Simulation summary

| Formula | Symmetry | lab value | Functional | Computed E_gap [eV] |
|---|---|---|---|---|
| Mg2O6SbSc | R3, no. 146 | - | G0W0 with spin-orbit coupling | 6.2 |
| strontium gallate | P2_1, no. 4 | SrGa2O4 (phase not stated): optical gap 4.7 eV (optical absorption) | DFT (r2SCAN) | 3.7 |
| AuPSi | P6_3mc, no. 186 | - | hybrid DFT (HSE06) | 1.4 |
| Cu2KNbS4 | P2, no. 3 | - | hybrid DFT (HSE06) | 2.8 |